DFT results

compound & system & theory & remark & electron capture barrier E_b (classical, CCD, initial charge state q = -2) [eV] & Marcus barrier for electron capture in charge state -2 [eV] \\
\hline
baddeleyite-type HfO2 & complex formed by the H interstitial and C at the O position, on the O site with 4 Hf neighbours at a mean 2.20 Å, net spin 1 μB at charge -2 and 0 μB at charge -3 & DD-r2SCAN & one charge is never the lowest (negative U); the pair isn't bound at some charges; such barriers missed their lab check, and real ones can be far lower & 0.89 & 0.87 \\